Calculated properties

Calculations on the (11-20) face of Hf2ZnN (space group R-3m) (9.6 Å thick film) with vdW-DF3-opt1 (remark: doubtful: it includes the strain energy of another functional's geometry) yield a specific surface energy of 2.2 J/m².

With HSEsol, we obtain for the (100) face of Ba2Au (space group I4/mcm) (15.7 Å thick film) (remark: doubtful: it includes the strain energy of another functional's geometry) a specific surface energy of 0.3 J/m².